Formula & Symmetry & Case & Method & Remark & Result \\
\hline
Ta2AlC MAX phase & P63/mmc & Al migration by the interstitial mechanism, path: the easiest & r2SCAN on a learned potential's paths & - & migration energy ΔE$_m$ 0.14 eV \\
rutile TiO$_2$ & - & $\mathrm{Be_{i}}$ migration, 2+ charge state & r2SCAN meta-GGA & - & ΔE$_m$ ([0 0 1] direction) 0.53 eV; upper limit of the migration energy for three-dimensional diffusion 1.74 eV \\
3C-SiC & - & $\mathrm{Br_{i}}$ migration, 1- charge state & r2SCAN meta-GGA & The final single points moved r2SCAN's barrier by -0.14 eV, so it depends on the k-points, or on which electronic state a run finds; this method missed its lab check & 3D migration barrier 1.16 eV \\
θ-Al$_2$O$_3$ & - & $\mathrm{Fe_{i}}$ migration, 1+ charge state, unpaired electrons: 3 & HSE06 hybrid DFT & this method missed its lab check & barrier height for migration in the [0 1 0] direction 0.24 eV \\
rock-salt TaC & - & vacancy-assisted diffusion of substitutional W on Ta sites & r2SCAN meta-GGA & - & 3D migration barrier 4.92 eV; peak energy of the highest guest-atom jump 4.67 eV \\
zircon-type HfSiO$_4$ & - & $\mathrm{H_{i}}$ migration, 1- charge state & r2SCAN meta-GGA & - & 3D migration barrier 0.45 eV \\
zinc oxide ZnO & - & $\mathrm{S_{i}}$ migration, neutral charge state & r2SCAN meta-GGA & - & 3D migration barrier 0.77 eV \\
GeO2 & P3121 & Cu migration by the interstitial mechanism, α-quartz, charge +1 & HSE06 hybrid DFT & - & ΔE$_m$ ([0 0 1] direction) 0.15 eV \\
Ta & Im-3m & Pd migration by the vacancy mechanism, bcc, on Ta's site, paired with a vacancy of Ta & r2SCAN meta-GGA & - & 3D migration barrier 1.51 eV; peak energy of the highest guest-atom jump 1.51 eV; Q (diffusion) 4.28 eV; formation energy of a vacancy 3.05 eV; impurity-vacancy binding energy (positive for attraction) 0.27 eV \\
intermetallic LaMg$_2$Ni$_9$ & R$\bar{3}$m & $\mathrm{V_{Ni}}$ migration, path: the easiest & r2SCAN on a learned potential's paths & - & migration energy ΔE$_m$ 1.64 eV \\
GaAs & - & Y migration by the vacancy mechanism, zinc-blende, on Ga's site, paired with a vacancy of Ga, charge -3 & RPA+ on HSE06's orbitals & this method missed its lab check & 3D migration barrier 2.35 eV \\
Si & - & $\mathrm{Zn_{i}}$ migration, neutral charge state & RPA+ on HSE06's orbitals & HSE06's gap at that k-point is only 0.18 eV in one structure, and the RPA is unsure at small gaps; The program warned of excitonic_instability and gap_may_close & 3D migration barrier 0.95 eV \\
monoclinic ZrO$_2$ & - & $\mathrm{C_{i}}$ migration, 4+ charge state & r2SCAN meta-GGA & - & ΔE$_m$ ([0 0 1] direction) 0.80 eV; E$_m$ in the (1 0 0) plane (upper bound) 1.45 eV; upper limit of the migration energy for three-dimensional diffusion 3.23 eV \\
zinc selenide ZnSe & - & $\mathrm{Se_{i}}$ migration, path: the easiest & r2SCAN on a learned potential's paths & - & migration energy ΔE$_m$ 0.08 eV \\
β-Ga$_2$O$_3$ & - & $\mathrm{Ti_{i}}$ migration, 2+ charge state & r2SCAN meta-GGA & In r2SCAN a form with the displaced host atom further from the guest, or the host further rearranged, lies up to 0.2 eV below the lowest compact form; In r2SCAN, at the highest saddle, a mostly filled level lies 0.21 eV above the host's conduction edge, so with that method's gap the defect may not hold this charge there; The program warned of excitonic_instability at the lowest form or on the highest hop, so an electronic state may not be the lowest; At the highest saddle the closed shell isn't the lowest electronic state & ΔE$_m$ ([0 0 1] direction) 1.23 eV; E$_m$ in the (1 0 0) plane (upper bound) 1.63 eV; upper limit of the migration energy for three-dimensional diffusion 2.13 eV \\
rock-salt TiC & - & vacancy-assisted diffusion of substitutional Zn on Ti sites & r2SCAN meta-GGA & The search reached its limit of time before it had tried every likely hop, so a lower path is likelier than usual; The C atoms round a vacancy of Ti can bond to each other in many ways, of which a search meets only some & 3D migration barrier 5.67 eV; peak energy of the highest guest-atom jump 3.91 eV \\
Sr3La(CN2)2F5 & Cm & F migration by the interstitial mechanism, charge: -1, path: the easiest & r2SCAN on a learned potential's paths & - & migration energy ΔE$_m$ 0.42 eV \\
cadmium zinc selenide CdZnSe$_2$ & R3m & $\mathrm{Zn_{i}}$ migration, ion charge: 2, path: the easiest & r2SCAN+rVV10 on a learned potential's paths & - & migration energy ΔE$_m$ 0.71 eV \\
gallium phosphide GaP & - & $\mathrm{Sn_{i}}$ migration, neutral charge state & HSE06 hybrid DFT & - & 3D migration barrier 1.09 eV \\
GaN & P63mc & Mo migration by the interstitial mechanism, wurtzite, charge +2, unpaired electrons: 2 & HSE06 hybrid DFT & - & migration barrier in the (0 0 1) plane 1.48 eV \\
barium zirconium titanium oxide Ba$_4$Zr$_3$TiO$_{12}$ & I4mm & $\mathrm{Ba_{i}}$ migration, ion charge: 2, path: the easiest & HSE06 on a learned potential's paths & - & migration energy ΔE$_m$ 0.16 eV \\
bixbyite Y$_2$O$_3$ & - & $\mathrm{Cl_{i}}$ migration, 1+ charge state & r2SCAN meta-GGA & this method missed its lab check & 3D migration barrier 1.58 eV \\
Al & Fm-3m & F migration by the interstitial mechanism, fcc & r2SCAN meta-GGA & - & 3D migration barrier 0.56 eV \\
zinc-blende BAs & - & $\mathrm{Pt_{i}}$ migration, neutral charge state & HSE06 hybrid DFT & - & 3D migration barrier 1.13 eV \\
strontium niobium nitride Sr$_5$NbN$_5$ & Pbcm & $\mathrm{Sr_{i}}$ migration, ion charge: 2, path: the easiest & HSE06 on a learned potential's paths & - & migration energy ΔE$_m$ 0.16 eV \\
diamond-cubic C & - & $\mathrm{K_{i}}$ migration, 1+ charge state & RPA+ on r2SCAN's orbitals & The program warned of close_contact & 3D migration barrier 2.44 eV \\
polar orthorhombic HfO$_2$ & - & $\mathrm{K_{i}}$ migration, 1+ charge state & HSE06 hybrid DFT & this method missed its lab check & barrier height for migration in the [1 0 0] direction 1.61 eV \\
bixbyite In$_2$O$_3$ & - & $\mathrm{H_{i}}$ migration, 1+ charge state & HSE06 hybrid DFT & - & 3D migration barrier 0.81 eV \\
intermetallic MnCu$_7$ & Fm$\bar{3}$m & $\mathrm{V_{Cu}}$ migration, path: the easiest & r2SCAN on a learned potential's paths & - & migration energy ΔE$_m$ 0.75 eV \\
rutile SnO$_2$ & - & $\mathrm{H_{i}}$ migration, 1+ charge state & RPA+ on HSE06's orbitals & this method missed its lab check & barrier height for migration in the [0 0 1] direction 0.84 eV \\
ordered zinc-blende InGaAs$_2$ & - & $\mathrm{Be_{i}}$ migration, 2+ charge state & r2SCAN meta-GGA & - & migration barrier in the (0 0 1) plane 0.95 eV; upper limit of the migration energy for three-dimensional diffusion 1.04 eV \\
calcium ruthenium phosphide CaRu$_2$P$_2$ & I4/mmm & $\mathrm{V_{Ca}}$ migration, path: the easiest & r2SCAN on a learned potential's paths & - & migration energy ΔE$_m$ 2.09 eV \\